Calculated properties

| Crystal | Symmetry | Method | g(E_F) [per eV per atom] |
|---|---|---|---|
| CaY2Rh2 | P4/mbm | DFT-r2SCAN | 0.57 |
| YMg11 | I41/amd | DFT-r2SCAN | 0.36 |
| Y5HfP6 | C2/m | DFT-r2SCAN | 0.16 |
| RuZn13 | C2/m | DFT-r2SCAN | 0.22 |
| Zr5Al2Sn | I4/mcm | DFT-r2SCAN | 0.72 |
| Ni9GaAl2 | P4/mmm | DFT-r2SCAN | 0.51 |
| Mg3Pt12Ga | P4/mmm | DFT-r2SCAN | 0.83 |
| Sc2RhAg | P4/mmm | DFT-r2SCAN | 0.59 |
| Ti6CuP2 | P-62m | DFT-r2SCAN | 0.70 |
| Ta4VW3 | Pmmm | DFT-r2SCAN | 0.76 |
| Nb2MoSe6 | C2/m | r2SCAN+rVV10 | 0.30 |
| Ag2GaSe3 | Cc | r2SCAN+rVV10 | 0.57 |